Relaxed structures from a DFT study of a Ga vacancy near the interface of Si3N4 on the polar faces of Al0.25Ga0.75N

They can include metastable forms and reference structures, such as a clean host or a free molecule. Learned potentials proposed many of the starting structures, and made any amorphous part.

A periodic cell (Al40Ga109H42N292Si100, charge -1, net moment 2 μB), relaxed in HSE06:
583
Lattice="11.0371 11.4701 0 -11.9201 11.4701 0 -0.3003 -0.2072 23.7841" pbc="T T T"
H -4.184 10.314 0.02
H 7.3 10.317 0.015
N 0.04 6.632 0.534
N -1.721 12.672 0.47
N 9.757 12.672 0.472
N -0.402 18.104 0.526
N -2.304 4.41 0.678
N -2.747 15.882 0.671
N 0.752 3.522 0.836
N 2.123 8.9 0.845
N -0.915 9.682 0.827
N -7.174 11.077 0.769
N 4.307 11.076 0.765
N -4.929 13.45 0.794
N 6.551 13.45 0.799
N -8.088 14.185 0.83
N 3.391 14.185 0.829
N 0.31 14.995 0.829
N -5.83 16.497 0.76
N 5.649 16.497 0.764
N 1.682 20.372 0.844
N -1.357 21.153 0.824
N -3.173 7.373 0.92
N -6.233 8.043 0.914
N 5.245 8.042 0.911
N -3.615 18.845 0.912
N 3.1 5.806 0.957
N -4.007 10.421 1.006
N 7.473 10.421 1.002
N -10.284 11.887 0.953
N 1.196 11.886 0.951
N 2.66 17.278 0.952
Ga -3.178 13.97 1.242
Ga 8.302 13.967 1.247
Ga -1.337 7.859 1.337
Al -2.226 10.971 1.32
Al 9.253 10.969 1.321
Ga -1.78 19.33 1.332
Al 0.406 1.678 1.359
Ga -0.526 4.872 1.396
Ga -3.644 5.573 1.444
Ga 1.789 7.05 1.377
Al 0.84 10.191 1.424
Ga -5.382 11.745 1.423
Ga 6.099 11.744 1.423
Ga -8.559 12.364 1.438
Ga 2.922 12.364 1.435
Al -0.034 13.15 1.353
Ga -6.231 14.661 1.397
Ga 5.247 14.66 1.399
Ga -0.968 16.344 1.389
Ga -4.086 17.046 1.439
Ga 1.347 18.521 1.373
Al 0.397 21.661 1.425
Ga 2.58 4.095 1.46
Al 4.763 6.268 1.453
Ga -4.491 8.631 1.547
Ga 6.989 8.632 1.544
Ga -7.578 9.33 1.496
Ga 3.902 9.33 1.494
Ga 2.139 15.567 1.455
Al 4.321 17.739 1.454
N -2.251 10.937 3.235
N 9.228 10.935 3.235
N -3.129 13.984 3.246
N 0.357 1.753 3.275
N -0.514 4.844 3.308
N -1.376 7.84 3.294
N 0.861 10.075 3.329
N -0.083 13.226 3.267
N 8.351 13.983 3.254
N -0.957 16.316 3.299
N -1.818 19.31 3.287
N 0.418 21.545 3.329
N 2.574 4.053 3.404
N -3.652 5.545 3.366
N 4.825 6.327 3.37
N 1.733 7.111 3.37
N 6.948 8.613 3.448
N -7.581 9.32 3.419
N 3.897 9.321 3.417
N -5.394 11.674 3.369
N 6.086 11.673 3.368
N -8.429 12.423 3.383
N 3.052 12.425 3.38
N -6.26 14.79 3.353
N 5.22 14.79 3.355
N 2.134 15.524 3.398
N -4.096 17.017 3.358
N 4.385 17.798 3.371
N 1.291 18.582 3.365
N -4.53 8.612 3.453
Al 3.042 5.827 3.924
Ga -0.931 9.647 3.933
Ga -10.235 11.912 3.926
Ga 1.245 11.918 3.919
Ga -1.821 12.714 3.941
Ga 9.656 12.707 3.949
Ga -4.922 13.483 3.929
Ga 6.556 13.48 3.931
Ga -2.718 15.757 3.947
Al 2.598 17.298 3.921
Ga -1.374 21.112 3.938
Ga 0.803 3.517 3.969
Ga -2.276 4.284 3.954
Ga -0.032 6.605 3.995
Ga -3.148 7.34 3.981
Al -6.264 8.077 4.016
Al 5.217 8.077 4.015
Al 2.14 8.853 3.999
Ga -4.026 10.435 3.972
Ga 7.454 10.432 3.975
Ga -7.135 11.141 4.038
Ga 4.345 11.142 4.036
Ga -8.017 14.223 3.992
Ga 3.46 14.225 3.99
Ga 0.361 14.992 3.963
Al -5.831 16.525 3.974
Al 5.646 16.524 3.976
Ga -0.476 18.077 3.992
Ga -3.589 18.81 3.98
Al 1.696 20.322 3.999
N 2.999 5.838 5.849
N 2.559 17.309 5.842
N -1.382 1.218 5.9
N 0.774 3.537 5.922
N -2.226 4.294 5.902
N -0.031 6.554 5.943
N -3.143 7.356 5.914
N -6.286 8.126 5.893
N 5.191 8.125 5.889
N 2.164 8.848 5.897
N -9.315 8.851 5.895
N -0.943 9.648 5.882
N -4.056 10.452 5.921
N 7.424 10.453 5.92
N -10.229 11.922 5.898
N 1.252 11.929 5.889
N -1.823 12.695 5.89
N -4.933 13.425 5.897
N 6.546 13.425 5.901
N -8.027 14.214 5.931
N 3.452 14.219 5.929
N 0.334 15.011 5.91
N -2.669 15.765 5.888
N -5.816 16.508 5.854
N 5.666 16.51 5.859
N -0.473 18.024 5.932
N -3.585 18.826 5.906
N -1.387 21.112 5.884
N -7.11 11.125 5.986
N 4.368 11.127 5.984
Ga -2.717 2.491 6.518
Ga 2.57 4.047 6.526
Al -0.495 4.796 6.527
Ga -3.605 5.553 6.5
Ga 4.777 6.317 6.52
Al 1.724 7.09 6.494
Ga -1.365 7.87 6.536
Ga -4.504 8.641 6.507
Ga 6.979 8.637 6.514
Al -7.587 9.359 6.529
Al 3.897 9.36 6.525
Ga 0.833 10.145 6.549
Ga -2.267 10.917 6.545
Al -5.373 11.681 6.534
Al 6.107 11.677 6.536
Ga -3.158 13.97 6.514
Ga -6.251 14.727 6.536
Ga 5.225 14.726 6.535
Ga 2.123 15.522 6.529
Al -0.939 16.268 6.523
Ga -4.046 17.025 6.503
Ga 4.329 17.786 6.52
Al 1.278 18.56 6.493
Ga 0.384 1.729 6.566
Ga -10.654 10.134 6.564
Ga 9.212 10.903 6.559
Ga -8.47 12.427 6.569
Ga 3.01 12.433 6.566
Ga -0.057 13.21 6.561
Ga -1.81 19.331 6.551
N -0.486 4.783 8.421
N -3.647 5.548 8.433
N 1.726 7.09 8.382
N -4.53 8.622 8.448
N 6.94 8.629 8.44
N -7.555 9.324 8.417
N 3.918 9.326 8.412
N -5.385 11.681 8.436
N 6.092 11.685 8.438
N -0.936 16.243 8.4
N -4.096 17.008 8.42
N 1.296 18.566 8.364
N 0.414 1.69 8.535
N -2.721 2.494 8.458
N 2.609 4.001 8.484
N -6.647 6.311 8.473
N 4.826 6.31 8.475
N -1.371 7.905 8.476
N -10.647 10.172 8.536
N 0.845 10.187 8.519
N -2.268 10.911 8.494
N 9.215 10.895 8.51
N -8.504 12.459 8.529
N 2.978 12.469 8.524
N -0.026 13.167 8.525
N -3.166 13.963 8.45
N -6.294 14.745 8.489
N 5.189 14.752 8.491
N 2.165 15.477 8.485
N -1.818 19.36 8.477
Ga -2.278 4.302 9.03
Ga -0.036 6.597 9.028
Ga -3.164 7.355 9.017
Al -6.254 8.083 9.029
Al 5.228 8.086 9.038
Ga -2.72 15.782 9.028
Ga -1.395 1.217 9.117
Ga 0.843 3.505 9.135
Al -5.371 5.03 9.052
Ga 3.026 5.81 9.094
Ga -9.33 8.84 9.117
Ga 2.154 8.854 9.111
Ga -4.052 10.406 9.085
Ga 7.423 10.395 9.093
Ga -7.169 11.125 9.067
Ga 4.306 11.129 9.064
Ga -1.833 12.707 9.109
Ga -4.939 13.467 9.093
Ga 6.536 13.464 9.094
Al -8.025 14.218 9.104
Al 3.45 14.229 9.104
Ga 0.39 14.994 9.148
Al -5.807 16.499 9.059
Ga 2.57 17.289 9.102
Ga -0.478 18.062 9.079
Ga -3.604 18.821 9.08
Ga -0.92 9.691 9.19
Al -10.211 11.903 9.176
Al 1.271 11.924 9.168
Ga -1.379 21.098 9.223
N -5.33 4.993 10.945
N -3.13 7.378 10.926
N -6.25 8.081 10.917
N 5.166 8.091 10.918
N -2.729 15.772 10.947
N -5.814 16.441 10.948
N -0.316 17.993 10.91
N -3.709 18.821 10.916
N -2.278 4.313 10.954
N 2.961 5.834 11.04
N -0.018 6.635 10.952
N -4.047 10.408 11.049
N -7.208 11.04 11.009
N 4.249 11.048 11.006
N -8.027 14.218 11.004
N 3.461 14.231 11.001
N 2.58 17.305 11.043
N -1.422 1.305 11.059
N 0.819 3.487 11.131
N -9.282 8.799 11.086
N 2.16 8.804 11.079
N 7.41 10.418 11.055
N -10.234 11.91 11.1
N 1.241 11.911 11.091
N -1.857 12.761 11.052
N -4.883 13.442 11.064
N 6.592 13.45 11.065
N 0.379 14.933 11.14
N -0.928 9.751 11.209
N -1.307 21.451 11.222
Ga -0.505 4.858 11.527
Ga 4.792 6.271 11.549
Ga 6.984 8.573 11.547
Ga -0.955 16.375 11.496
Ga -4.05 17.116 11.549
Al 0.348 1.696 11.65
Al -2.701 2.586 11.577
Ga -3.609 5.618 11.582
Ga -6.671 6.264 11.56
Ga -1.377 7.896 11.602
Ga -4.488 8.594 11.566
Al -7.54 9.253 11.599
Al 3.908 9.264 11.601
Ga -5.453 11.636 11.593
Ga 6.006 11.635 11.588
Al -3.133 14.057 11.574
Ga -6.256 14.691 11.621
Ga 5.222 14.699 11.623
Al 1.67 7.066 11.676
Ga -2.35 11.03 11.749
Ga -8.443 12.427 11.706
Ga 3.024 12.44 11.702
Al -0.091 13.171 11.651
Al 1.226 18.515 11.66
Ga 2.606 4.051 11.778
Ga 9.071 11.056 11.795
Ga 2.15 15.536 11.768
Ga -10.492 10.086 11.91
Ga 0.933 10.115 11.862
H 0.229 1.513 13.231
H -0.222 12.944 13.23
H -8.206 12.583 13.292
H 3.263 12.597 13.288
N -2.544 2.948 13.387
N -5.822 11.495 13.43
N 5.642 11.507 13.426
N -2.981 14.431 13.384
N -1.14 16.704 13.44
N -0.68 5.196 13.457
N -3.395 5.77 13.499
N -6.448 6.1 13.461
N 5.002 6.108 13.456
N -1.487 7.812 13.497
N -4.494 8.279 13.456
N 6.945 8.309 13.458
N -3.838 17.263 13.481
N -1.93 19.385 13.548
N 1.389 7.154 13.552
N -7.41 8.684 13.56
N 4.038 8.692 13.562
N 0.975 18.618 13.555
N 2.947 4.276 13.66
N -6.353 14.607 13.736
N 5.127 14.612 13.735
N 2.512 15.753 13.654
N -9.887 9.826 13.833
N 1.558 9.832 13.819
N -2.901 11.486 13.808
N 8.566 11.482 13.817
H -0.015 4.532 13.879
Si -2.325 4.566 13.931
H -7.204 9.617 13.947
H 4.246 9.625 13.949
H -5.381 14.861 13.939
H 6.098 14.864 13.945
H -0.463 16.049 13.857
Si -2.769 16.059 13.915
Si -3.081 7.411 14.008
Si -5.983 7.612 14.044
Si 5.473 7.621 14.038
Si -3.557 18.9 13.95
Si -0.216 6.838 14.115
Si -0.638 18.32 14.075
Si -7.371 16.126 14.211
Si 4.108 16.125 14.213
H 0.45 2.651 14.306
Si 2.373 8.35 14.316
H 0.002 14.137 14.283
Si 1.955 19.805 14.317
H -2.16 10.996 14.358
H 9.306 10.985 14.361
Si -4.52 11.203 14.492
Si 6.939 11.202 14.487
Si -6.31 12.828 14.453
Si 5.157 12.834 14.453
Si -3.08 13.211 14.563
Si 8.39 13.204 14.574
N 0.556 3.387 15.015
N 0.109 14.875 14.988
Si 2.175 3.907 15.125
Si -10.57 10.605 15.117
Si 0.891 10.612 15.112
Si 1.73 15.385 15.113
N -4.657 12.868 15.153
N 6.812 12.867 15.155
N -10.388 12.278 15.381
N 1.081 12.283 15.385
N -0.811 10.662 15.536
N -1.238 22.124 15.529
N -2.273 4.318 15.6
N -2.718 15.803 15.585
N -3.013 7.86 15.716
N -8.551 14.218 15.712
N 2.921 14.222 15.709
N -3.446 19.362 15.675
N -1.38 1.84 15.768
N -5.785 7.66 15.758
N 5.683 7.661 15.754
N -4.887 10.188 15.791
N 6.575 10.193 15.788
N -7.257 11.95 15.774
N 4.211 11.954 15.773
N -1.821 13.322 15.766
N -0.823 18.283 15.845
N -0.389 6.79 15.869
N -7.223 16.312 15.947
N 4.256 16.312 15.949
Si -0.86 3.46 16.027
N -8.664 8.05 16.014
N 2.8 8.053 16.011
Si -1.305 14.946 16.007
Si -0.094 0.813 16.13
Si -0.542 12.291 16.135
Si -8.892 12.657 16.146
Si 2.578 12.661 16.144
H -2.434 5.109 16.205
H -2.872 16.595 16.191
N 1.502 16.731 16.248
N 1.942 5.255 16.256
Si -4.442 8.598 16.29
Si 7.032 8.603 16.269
Si 4.369 7.939 16.747
Si -2.116 19.066 16.723
Si -1.673 7.587 16.75
Si -7.1 7.937 16.751
N -10.19 10.029 16.756
N 1.278 10.031 16.751
Si -6.207 10.874 16.777
Si 5.26 10.877 16.776
Si -7.388 14.823 16.841
Si 4.085 14.824 16.841
H -5.51 13.533 16.923
H 5.962 13.533 16.923
Si 0.488 5.754 17.007
Si 0.047 17.239 16.987
Si 3.437 5.402 17.054
Si 2.993 16.874 17.052
Si -0.371 10.21 17.152
Si -0.804 21.676 17.151
Si -8.964 9.165 17.447
Si 2.503 9.168 17.444
N -7.232 9.583 17.382
N 4.235 9.586 17.38
N -0.414 4.218 17.47
N -0.856 15.699 17.452
N -6.232 13.839 17.58
N 5.24 13.839 17.58
H -4.669 6.058 17.698
H -5.115 17.53 17.684
N -1.18 8.921 17.791
N -9.329 12.835 17.791
N 2.147 12.836 17.791
N -1.624 20.392 17.78
N -0.145 0.322 17.857
N -2.078 6.437 17.946
N -0.591 11.795 17.861
N -2.524 17.916 17.921
N 4.048 6.711 17.951
N -4.396 8.777 18.007
N 7.082 8.777 17.992
N -5.076 11.601 18.035
N 6.398 11.601 18.03
N 3.612 18.179 17.953
N 3.496 4.015 18.063
N 3.049 15.487 18.061
H -9.893 12.102 18.191
H 1.586 12.101 18.191
N 0.601 6.751 18.441
N 0.16 18.229 18.428
H -3.17 13.622 18.51
H 8.301 13.62 18.527
Si -3.991 17.474 18.633
Si -3.549 6 18.652
Si -4.112 10.369 18.732
Si 7.365 10.369 18.72
Si -9.245 14.21 18.797
Si 2.228 14.212 18.795
Si -1.418 3.898 18.906
Si -1.859 15.372 18.891
N -1.83 2.216 18.979
Si -6.016 12.761 19.008
Si 5.46 12.76 19.007
N -2.271 13.691 18.975
N -3.125 4.437 19.201
Si -0.911 6.52 19.23
N -9.367 8.85 19.184
N 2.105 8.851 19.184
N -3.566 15.913 19.187
Si -1.356 17.994 19.208
Si -1.115 0.691 19.272
N 8.974 10.68 19.347
Si -1.558 12.165 19.275
N -2.504 10.681 19.355
Si -1.372 9.305 19.489
Si -1.816 20.774 19.478
Si -4.978 8.132 19.568
Si 6.499 8.133 19.555
Si 4.27 6.287 19.668
Si 3.828 17.756 19.67
N 1.302 3.038 19.826
Si 1.601 7.271 19.787
N -6.939 11.415 19.811
N 4.536 11.417 19.808
N 0.853 14.508 19.822
Si 1.156 18.742 19.78
N -0.548 4.985 19.934
N -0.992 16.461 19.919
N -8.105 13.772 19.981
N 3.366 13.776 19.983
N -6.499 16.385 20.027
N 4.979 16.384 20.03
N 2.561 5.869 20.128
N -3.982 6.868 20.102
N -6.585 7.933 20.12
N 4.894 7.934 20.114
N 2.116 17.339 20.122
N -4.424 18.339 20.087
N -1.583 7.782 20.172
N -4.84 9.76 20.17
N 6.638 9.761 20.16
N -5.522 13.967 20.221
N 5.951 13.963 20.223
N -2.026 19.25 20.159
Si -4.377 4.062 20.295
Si -4.816 15.539 20.286
N -0.027 9.896 20.441
Si -9.76 10.069 20.42
Si 1.717 10.069 20.422
N -9.782 11.795 20.359
N 1.695 11.795 20.358
N -0.469 21.366 20.428
Si 1.125 4.665 20.469
Si 0.678 16.137 20.461
Si 4.783 9.749 20.645
Si -7.024 14.845 20.611
Si 4.45 14.846 20.612
Si -6.695 9.748 20.65
Si -8.149 12.209 20.654
Si 3.327 12.211 20.652
Si 1.128 1.606 20.905
Si 0.685 13.077 20.903
H -0.827 22.178 20.945
N -0.49 0.94 20.996
H -0.384 10.71 20.954
N -0.933 12.412 20.997
Si -2.788 7.379 21.32
Si -3.231 18.847 21.308
H -0.297 19.697 21.343
N 0.694 7.366 21.401
H 0.148 8.225 21.351
N 0.251 18.839 21.394
N -8.339 9.895 21.516
N 3.141 9.894 21.514
Si -4.218 10.096 21.768
Si 7.261 10.095 21.758
N -4.132 4.327 22.034
N -3.547 11.75 22.02
N 7.934 11.748 22.017
N -4.574 15.803 22.027
N 0.771 4.831 22.183
N -1.936 6.032 22.213
N -3.282 8.746 22.176
N 8.197 8.745 22.164
N 5.532 10.155 22.246
N 0.325 16.303 22.174
N -2.378 17.504 22.204
N -5.949 10.154 22.253
H -4.351 12.296 22.345
H 7.129 12.294 22.342
N -7.853 12.414 22.331
N 3.625 12.414 22.329
N -7.412 15.116 22.267
N 4.066 15.117 22.269
Si -1.667 1.256 22.377
N 1.667 2.301 22.394
N -1.371 3.036 22.383
H -6.016 6.14 22.395
H 5.455 6.141 22.392
Si -2.109 12.728 22.377
N 1.225 13.773 22.391
N -1.814 14.507 22.379
Si -0.17 6.241 22.495
Si -0.613 17.713 22.488
Si -2.522 4.407 22.69
Si -2.965 15.879 22.683
Si -7.428 10.832 22.804
Si 4.053 10.831 22.801
Si -6.159 16.222 22.791
Si 5.32 16.221 22.795
Si 0.368 3.351 22.897
Si -8.499 13.885 22.895
Si 2.979 13.885 22.893
Si -0.075 14.823 22.891
H 1.89 8.681 23.609
H -1.263 9.457 23.59
H 1.449 20.154 23.608
H -1.703 20.931 23.586
H -3.526 7.328 23.695
H -6.503 7.887 23.679
H 4.976 7.885 23.676
H -3.968 18.801 23.687
